Formula & System & Functional & Remark & Result \\
\hline
Na-substituted perovskite KTaO$_3$ (1 Na on K sites per 8 formula units) & stress-free, space group Pm-3m, pseudocubic axes a ≤ b ≤ c, single domain at 0 K and fixed strain & r2SCAN+rVV10 with PBEsol's Born charges and ε∞ & this method missed its lab check; its force constants are noisier than usual; the soft mode is very sensitive to the pseudopotentials & avg. static dielectric constant κ 274; static relative permittivity along the a axis 274; static dielectric constant along b 274; c-axis static dielectric constant 274 \\
monoclinic (P21/c) HfO2 with Lu on 6.25% of the cation sites and compensating vacancies on 1.56% of the O sites & clamped to the polar phase's (001) plane at -2% biaxial strain, in its own lowest orientation, one quasi-random Hf30Lu2O63 cell & r2SCAN+rVV10 & not checked against measurements & average clamped static dielectric constant 16.2; static relative permittivity perpendicular to the film plane, strain held fixed, long axis along the normal and twofold axis lying in the plane 14.3; mean optical dielectric constant 4.56; smallest principal component of the clamped static dielectric tensor 13.9; intermediate principal value of the clamped static dielectric tensor 17.0; largest eigenvalue of the static dielectric tensor at fixed strain 17.8 \\
NaCl-type MgO–CaO superlattice with (111) orientation & 2 and 2 cation planes in turn, stress-free, space group R-3m, pseudocubic axes a ≤ b ≤ c, single domain at 0 K and fixed strain & LDA & not checked against measurements; r2SCAN+rVV10 misses the rise in permittivity seen in real (Be,Mg)O films & avg. static dielectric constant κ 13.1; static dielectric constant perpendicular to the layers 13.0; static relative permittivity along the a axis 13.1; static dielectric constant along b 13.1; c-axis static dielectric constant 13.1 \\
Sc,W-codoped polar orthorhombic ZrO$_2$ (Pca2₁) with 12.5% Sc and 6.25% W on the cation sites & stress-free, one quasi-random Zr26Sc4W2O64 cell & r2SCAN+rVV10 & - & average clamped static dielectric constant 26.1; ε$_{11}$^S (static, a = long axis) 21.5; ε$_b$ at fixed strain (static) 28.3; clamped static relative permittivity along the polar axis c 28.5 \\
Mg,Nb-codoped polar orthorhombic ZrO$_2$ (Pca2₁) with 6.25% Mg and 12.5% Nb on the cation sites & stress-free, one quasi-random Zr26Nb4Mg2O64 cell & r2SCAN+rVV10 & - & average clamped static dielectric constant 27.1; ε$_{11}$^S (static, a = long axis) 22.7; ε$_b$ at fixed strain (static) 29.0; clamped static relative permittivity along the polar axis c 29.6 \\
perovskite-phase BaTiO$_3$ with Ca occupying 2 of the Ba sites and Zr occupying 2 of the Ti sites in 8 formula units & one quasi-random cell, stress-free, space group Cm, pseudocubic axes a ≤ b ≤ c, single domain at 0 K and fixed strain & LDA & the same calculation in r2SCAN+rVV10 missed its lab check; functionals disagree over twofold along one direction; the cell is polar, so this may be a frozen ferroelectric's response & avg. static dielectric constant κ 123; static relative permittivity along the a axis 171; static dielectric constant along b 171; c-axis static dielectric constant 27.0 \\
tetragonal (P42/nmc) Hf$_{0.5}$Zr$_{0.5}$O$_2$ doped with 12.5 at.% Ti (cation basis) & clamped to the polar phase's (111) plane at +2% biaxial strain, in its own lowest orientation, one quasi-random Hf14Zr14Ti4O64 cell & LDA & the same calculation in r2SCAN+rVV10 missed its lab check; the tetragonal cell is distorted, and is tetragonal only on average; linear only in small fields & average clamped static dielectric constant 37.7; static permittivity normal to the film at fixed strain, with its fourfold axis at about 55° to the film's normal 33.2; smallest principal component of the clamped static dielectric tensor 19.8; intermediate principal value of the clamped static dielectric tensor 41.8; largest eigenvalue of the static dielectric tensor at fixed strain 51.6 \\
Pb-substituted perovskite BaTiO$_3$ (1 Pb on Ba sites per 8 formula units) & stress-free, space group R3m, pseudocubic axes a ≤ b ≤ c, single domain at 0 K and fixed strain & PBEsol & the same calculation in r2SCAN+rVV10 missed its lab check; the cell is polar, so this may be a frozen ferroelectric's response & avg. static dielectric constant κ 72.8; static relative permittivity along the a axis 72.8; static dielectric constant along b 72.8; c-axis static dielectric constant 72.8 \\
S-substituted polar orthorhombic HfO$_2$ (Pca2_1) with S on 6.25% of the anion sites & stress-free, Hf32O60S4 cell & PBEsol & - & average clamped static dielectric constant 25.5; ε$_{11}$^S (static, a = long axis) 22.0; ε$_b$ at fixed strain (static) 25.9; clamped static relative permittivity along the polar axis c 28.6 \\
anatase-type TiO$_2$ with Ti-site co-doping by 1 La and 1 V per 16 formula units & lowest arrangement found, stress-free, space group P1, the ideal anatase cell's axes a ≤ b, single domain at 0 K and fixed strain & LDA & the same calculation in r2SCAN+rVV10 missed its lab check; the cell is polar, so this may be a frozen ferroelectric's response & avg. static dielectric constant κ 61.2; static relative permittivity along the a axis 115; static dielectric constant along b 39.7; c-axis static dielectric constant 29.3 \\
(111) BaTiO$_3$/CaTiO$_3$ perovskite SL & 3 and 1 cation planes in turn, stress-free, space group P1, pseudocubic axes a ≤ b ≤ c, single domain at 0 K and fixed strain & PBEsol & the same calculation in r2SCAN+rVV10 missed its lab check; the cell is polar, so this may be a frozen ferroelectric's response & avg. static dielectric constant κ 145; static dielectric constant perpendicular to the layers 136; static relative permittivity along the a axis 263; static dielectric constant along b 144; c-axis static dielectric constant 26.5 \\
perovskite BaZrO$_3$ supercell of 8 formula units with 1 Zr replaced by Sc and 1 H added interstitially & lowest arrangement found, stress-free, space group Pm, pseudocubic axes a ≤ b ≤ c, single domain at 0 K and fixed strain & LDA & the same calculation in r2SCAN+rVV10 missed its lab check & avg. static dielectric constant κ 43.4; static relative permittivity along the a axis 41.7; static dielectric constant along b 47.1; c-axis static dielectric constant 41.4 \\